Simulation summary

hydrogen ingress at the (111) face of rhodium, the most weakly bound atom of an adsorbed layer of 10.6 H atoms/nm² (6 per cell), with the others left on the surface, from its most stable site on the surface to that up to 2.15 Å deep, no tunneling | RPBE + harmonic transition-state theory on rescaled rev-vdW-DF2 geometries and vibrations (remark: not checked against measurements) | base-10 logarithm of the rate constant in s⁻¹ at 200 °C: 4.8 | base-10 logarithm of the rate constant in s⁻¹ at 300 °C: 6.3 | base-10 logarithm of the rate constant in s⁻¹ at 400 °C: 7.3
reaction of the OH⁻ ion with GeH(SiH3)(OH)-H (a cluster model of SiGe) in water that breaks the Ge-H bond, 3 additional explicit H₂O, etchant at 1 mol L⁻¹, associative reaction path | ωB97M-V/SMD//B3LYP-D4 (remark: this method missed its lab check) | Gibbs free energy of the reactant complex relative to the separated reactants at 25 °C: 15.4 kJ/mol | G(TS1) − G(separated reactants) for Ge–O bond formation with H transfer at 25 °C: 40.1 kJ/mol | free energy of intermediate 1 (adduct) at 25 °C with respect to the separated reactants: 32.0 kJ/mol | second-intermediate free energy referenced to the free reactants (bond broken, entering group bonded to the centre, 25 °C): 87.1 kJ/mol | relative Gibbs energy of the third transition state (hydrogen transfer, 25 °C, separated reactants = 0): 92.7 kJ/mol | ΔG(separated reactants → product complex) at 25 °C: 7.2 kJ/mol
AcBbA BcCaB-stacked α-In2Se3 bilayer with the fourfold-coordinated sides facing inward, P = 8 GPa along the layer normal, ABC notation starting at the bottom, uppercase for anion sites | rev-vdW-DF2 with spin-orbit coupling (remark: not checked against measurements; a layer's own planes slip at some shifts, so it may keep its form only by symmetry; the stacking is a saddle in r2SCAN+rVV10 once the layers' own planes may shear) | Ev relative to the top-surface vacuum level (maximum at k = 0.39 × ΓM from Γ): -6.605 eV | fraction of the VBM probability density in layer 1 from the bottom: 15 % | fraction of the VBM probability density in layer 2 from the bottom: 85 % | EC(Γ) − E_vac,top: -6.079 eV | layer-resolved CBM weight (layer 1, numbered bottom to top): 41 % | layer-resolved CBM weight (layer 2, numbered bottom to top): 59 %
gas-phase reaction Sn(OEt)4 → SnH(OEt)3 + MeCHO | r2SCAN-D4//PBE0-D3(BJ) (remark: not checked against measurements) | reaction enthalpy change, ΔH_rxn (298 K): 94.2 kJ/mol
R3m-phase InGaZnO4 doped on the Ga site at Al/(Al + Ga) = 11.1 at.% (1.4×10²¹ Al atoms/cm³), ordered uncharged dopants in a crystal with separate gallium and zinc layers, r2SCAN-optimized lattice of the undoped material, spin-orbit effects ignored | LAK on r2SCAN geometries (remark: not checked against measurements) | impurity potential seen by electrons 1.51 eV from EC at a crystal momentum transfer of 0.73 Å⁻¹ (rms matrix element × V_cell): 34 eV Å³
zinc-blende carborundum, vanadium replacing C, 1E20 defects/cm3 of charge +3, V shifted off its lattice site (interstitial-like, adjacent vacancy), phonon scattering by carriers not included | HSE06 (partly with r2SCAN force constants) + T-matrix and Boltzmann transport (remark: the same calculation in r2SCAN missed its lab check on dopants that give free carriers; the defect's scattering is probably a little low; may not be converged in the phonon mesh) | decrease in the lattice contribution to the thermal conductivity at 300 K: 67 % | thermal resistivity increment ΔW (300 K): 3.8 m K/kW
an O vacancy holding one H in amorphous InGaZnO4 (cooled at 3 K/ps), charge +1, with H bonded to Ga at 1.65 Å, Zn at 1.71 Å, and 2.62 Å from the nearest O | DFT-r2SCAN (remark: a learned potential made the glass; this method's wavenumbers just missed their lab check) | top harmonic frequency among the H vibrations: 1683 cm-1 | QTAIM charge of H: -0.45 e
gaseous RhBr(CO)2, name: bromodicarbonylrhodium | ωB97M-V//ωB97X-D3(BJ) | ground state multiplicity M: 1
tausonite (strontium titanium oxide), Ta_{Ti} center | DD-RSH-CAM + a hydrogenic model with r2SCAN's band mass (remark: spin-orbit coupling matters here, and is left out; less sure for a partly filled d or f shell; this method missed its lab check) | E(0/+) - E_VBM: 4.27 eV | E_CBM - E(0/+): 0.00 eV
scandium aluminum nitride (ScAl7N8) in Cm, Cr_{i} center, chemically ordered alloy, elemental reservoirs (Δμi = 0 for all species) | DFT-HSE06 (remark: a lower state may be missing; not converged with the cell's size; a hybrid suits this metal reservoir poorly; not checked against measurements) | E_form at the VBM (q = -1): 11.40 eV
Hg substituting for Al at the Σ5 (210)[001] symmetric tilt grain boundary in fcc Al, one Hg atom per 0.18 nm² of boundary, pulled along its normal at 0 K with the lateral lattice held, 32-site bicrystal 4.0 Å across at its narrowest with boundaries 15 Å apart | RPBE (remark: not checked against measurements) | theoretical tensile strength change compared with the solute-free boundary: -45.5 %
TiN(111) slab with NH groups filling all the positions that would continue the N sublattice, Mo(CO)6 adsorbed, 0.93 nm² supercell | transition-state theory on optB88-vdW//r2SCAN+rVV10 (remark: not checked against measurements) | Arrhenius Ea for molecular desorption at 250 °C: 0.44 eV | log10 of the first-order rate constant for molecular desorption in s⁻¹ at 150 °C: 11.1 | log10 of the first-order rate constant for molecular desorption in s⁻¹ at 250 °C: 12.1 | log10 of the first-order rate constant for molecular desorption in s⁻¹ at 350 °C: 12.8
Cu2O(100) with 5.6 bridging OH per nm² (a model of copper's native oxide), reaction HfCl4 → HfCl3* + Cl* at a full inhibitor layer of aniline (bound by aniline + OH* → C6H6N* + H2O; 4.2 per nm²), less one molecule per cell,, 1.43 nm² cell | HSE06-D3(BJ)//r2SCAN+rVV10 (remark: not checked against measurements; a lower path may exist; the top may be a constrained point on the way into the layer) | ΔETS (vs. separated reactants): -0.73 eV | inhibitor-induced shift in transition-state energy (inhibited minus uninhibited surface, each at its best site): 0.55 eV
Si-H cleavage by H2O(l) in SiH(SiH3)2-H (cluster model for Si), direct mechanism in pure water, no adduct, 2 extra explicit H2O | LC-ωPBE-D3(BJ)/SMD//B3LYP-D4 (remark: this method missed its lab check) | Gibbs free energy of activation ΔG‡ at 25 °C for the greatest climb from the reactants or any previously reached minimum: 148.6 kJ/mol | common logarithm of the transition-state theory (TST) rate per bond per second in pure water at 25 °C: -13.2
S at the Σ5 (001) twist grain boundary in bcc Mo, interstitial, 2.01 solute atoms per nm² | PBEsol + Landauer transport (remark: the same calculation in r2SCAN missed its lab check on pure metals' clean boundaries; may not be converged) | solute-induced increase in specific grain boundary resistance: 0.25 fΩ m² | resistance-area product: 1.32 fΩ m² | average probability of electron reflection: 62.6 % | area-normalised Landauer conductance, G/A: 0.4756 ×10¹⁵ S/m²
the gas-phase ion-pair formation e⁻ + YBr2(NH2) → YBr(NH2)⁺ + Br⁻ + e⁻ | B2GP-PLYP-D3(BJ)//ωB97X-D3(BJ) (remark: not checked against measurements) | 0 K thermochemical limit for the reaction: 7.52 eV
amorphous 5:1:6 indium-gallium-zinc oxide, Zn atom (bonded to 4 O; 3.92 Å from the defect) at an O vacancy (charge +2; the missing O was bonded to 4 In; nearest metals In at 1.8 Å, In at 2.2 Å, In at 2.2 Å, In at 2.8 Å and In at 3.6 Å) | LAK on r2SCAN geometries (remark: such values missed their lab check; a learned potential made the glass; includes a lasting rearrangement of the glass) | zinc-67 quadrupolar coupling C_Q: -24.5 MHz
ZrBeSi in P63/mmc, r2SCAN structure | r2SCAN + Boltzmann transport with a constant mean free path (remark: this method missed its lab check; the bands' parts of the mean Hall coefficient nearly cancel, so unequal scattering could change even its sign) | apparent carrier density 1/(e·abs(⟨RH⟩)) at 295 K: 0.690 ×10²² cm⁻³ | Hall mobility per nm of mean free path at 295 K: 2.15 cm²/Vs
gas-phase oxidative addition RhCp + H2O → RhHCp(OH) | r2SCAN-D4//ωB97X-D3(BJ) (remark: the same calculation in ωB97M-V missed its lab check on activation energies) | activation enthalpy at 298 K relative to the separated reactants on the triplet surface: -7.2 kJ/mol
acid hydrolysis of the P-O bond in PH(O)(OCH2CH3)-OCH2CH3 by aqueous H3O⁺, 3 added explicit waters, c(etchant) = 1 mol/L, direct no-adduct path instead of the lowest path located | ωB97M-V/C-PCM//B3LYP-D4 (remark: this method missed its lab check; a structure keeps a stray imaginary mode; probably too high, as the hydronium must stay beside the bond) | Gibbs free energy of activation ΔG‡ at 25 °C for the greatest climb from the reactants or any previously reached minimum: 129.7 kJ/mol
the aqueous cleavage of the Si-O bond of Si(OH)2F-OSi(OH)3 (a cluster model of SiO2) by HF2⁻, 3 further explicit waters, etchant at 1 mol/L, associative path | ωB97M-V/SMD//B3LYP-D4 (remark: this method missed its lab check) | electronic energy of the product complex relative to the isolated reactants: -105.0 kJ/mol
amorphous 1:1:4 indium-gallium-zinc oxide, In atom (bonded to 5 O; to 6 O without the defect; 2.39 Å from the defect) at an O vacancy holding one H (charge +1; as H on metal; the missing O was bonded to 1 In and 3 Zn; nearest metals Zn at 1.9 Å, Zn at 1.9 Å, Zn at 1.9 Å, In at 2.4 Å and Zn at 3.4 Å) | LAK on r2SCAN geometries (remark: such values missed their lab check, which had only other elements; a learned potential made the glass) | ¹¹⁵In C_Q: -393 MHz
rock-salt magnesium monoxide, S_{O} center, total magnetic moment 1 μB for q = +1 and 0 μB for q = 0 | DFT-HSE06 | configuration coordinate displacement ΔQ for the +1/0 transition: 1.21 amu^½ Å | largest single-atom relaxation between charge states +1 and 0: 0.12 Å
hydroxylated α-cristobalite SiO2(101) (single silanols, 4.9 OH/nm²), band of the O-H stretch of OH bonded to Si (the higher in wavenumber of 2 such; 2 modes per cell) at the reacting site after the step Hf-O-H* + HfCl4 → Hf-O-HfCl3* + HCl (earlier: HfCl4 binds at O-H and loses Cl as HCl, then H2O replaces the grafted group's Cl with OH, releasing HCl (three times)), cell area 1.6 nm² | r2SCAN+rVV10 (remark: not checked against measurements; the product may have lower forms) | IIR per cell (E ⊥ surface): 17 km/mol
pair of neutral Br atoms in vacuum, lowest state found, impact parameter b = 0, vs. Ecm | scalar-relativistic LDA (remark: not checked against measurements) | minimum interatomic separation R_min in a collision at 1000 eV: 0.615 Å | minimum interatomic separation R_min in a collision at 3000 eV: 0.4303 Å
β-gallia in C2/m, Te_{O} center, 4-fold Ga-coordinated O site, mean distance 2.01 Å, total magnetic moment 0 μB for q = +6 and 1 μB for q = +5, metastable configuration for q = +5 | DFT-HSE06 (remark: it has rearranged away from the named sites; the same atoms are lower as another defect; one charge is never the lowest (negative U); an unsure charge correction; such values missed their lab check) | Franck–Condon relaxation energy in charge state +6 after a vertical transition from charge state +5: 1.90 eV
alpha-quartz germanium oxide, Ta_{i} center | DFT-r2SCAN (remark: the spin is unsure; a lower state may be missing) | number of unpaired electrons in the +5 charge state: 0.0
CH3CO adsorbate on RuAl(100), Al-terminated | r2SCAN+rVV10//rev-vdW-DF2 (remark: the same calculation in rev-vdW-DF2 missed its lab check) | formation energy relative to CH4(g), H2O(g) and H2(g): 1.82 eV
clean C54-TiSi2(001) slab, Cl atom (bonded to Ti of the surface; one of 2 alike) of reacted Cl2 (split into 2 × Cl (on Ti)), surface concentration Γ = 0.64 nm⁻² | PBEsol ΔSCF on r2SCAN+rVV10 geometries (remark: its lab check passed, but had no case like this; the thin slab distorts; the surface is metastable, as it has a lower form; other products may be lower) | binding energy Eb of the chlorine 2p3/2 level with respect to the Fermi energy after calibration to one experimental line: 198.13 eV
gas-phase reaction BCl3 + NH3 → BCl2(NH2) + HCl | CCSD(T)//PBE0-D3(BJ) (remark: not checked against measurements; the barrier from the reactants' complex may be much higher) | single-step enthalpy barrier at 298 K from separated reactants: 23.7 kJ/mol
adsorbate-free Ru (0001) facet, surface Ru atom (bonded to 9 Ru, and to Cl of the adsorbate; level with the adsorbate-free surface's top heavy atom; one of 3 alike) beside reacted AlMe2Cl (split into CH3Al (on Ru), CH3 (on Ru) and Cl (on Ru)), surface concentration Γ = 0.99 nm⁻² | r2SCAN ΔSCF on r2SCAN+rVV10 geometries (remark: its lab check passed, but had no case like this; other products may be lower) | binding energy Eb of the ruthenium 3d5/2 level with respect to the Fermi energy after calibration to one experimental line: 279.75 eV | Ru 3d5/2 binding energy shift relative to the substrate peak: -0.25 eV | Ru 3d5/2 core-level shift excluding final-state screening, relative to the same line of the substrate: -0.19 eV | Ru 3d5/2 final-state shift vs. the substrate line: -0.06 eV
amorphous In-Ga-Zn oxide (In:Ga:Zn = 2:1:1), In atom (bonded to 6 O; 3.41 Å from the defect) at interstitial H (charge -1; as H on metal; nearest metals Zn at 1.6 Å, In at 2.1 Å, Ga at 2.7 Å, Zn at 2.8 Å and In at 3.2 Å) | DFT-r2SCAN (remark: such values missed their lab check, which had only other elements; a learned potential made the glass; usually not the lowest form at this charge) | ¹¹⁵In C_Q: 327 MHz | η (EFG): 0.34